Q: What does PBEsol give for Ta6W5Ru [Immm] (remark: without LO-TO splitting)?
A: The highest zone-center phonon is 208 cm-1.

Task: estimate the SevenNet-l3i5 (machine-learned potential) result for AlRh₃Pt [Imm2] (remark: doubtful: it relaxed to a cell whose proportions differ from the given one's by over 8%; without LO-TO splitting).
Answer: highest zone-center phonon 273 cm-1

Q: What does MACE-MPA-0 (machine-learned potential) give for Ni6Ag2SnPb11 [Pm] (remark: without LO-TO splitting)?
A: The highest zone-center phonon is 144 cm-1.

Task: estimate the PET-OMat-S (machine-learned potential) result for Ti4CrNi3 [P4/mmm] (remark: without LO-TO splitting).
Answer: highest zone-center phonon 300 cm-1